We ran DFT-HSE06 on a copper interstitial defect in 3C-carborundum (remark: a lower state may be missing; this method missed its lab check) and found that its highest stable charge is 1 e and its lowest stable charge is 0.00 e.
When a phosphorus interstitial defect in bixbyite indium sesquioxide (Ia3̄) is calculated with DFT-HSE06 (remark: a lower state may be missing; this method missed its lab check), the highest stable charge is 5 e and the lowest stable charge is 0.00 e.
We ran r²SCAN with HSE06 band edges on Co on Zn's site in ZnInGaO4 (R3m) (remark: this method missed its lab check) and found that its highest stable charge is 2 e and its lowest stable charge is 0.00 e.
When hafnium-site yttrium in zircon-type hafnium orthosilicate is calculated with DFT-HSE06 (remark: a lower state may be missing; a further charge may be stable; not checked against measurements), the highest stable charge is 1 e and the lowest stable charge is -1 e.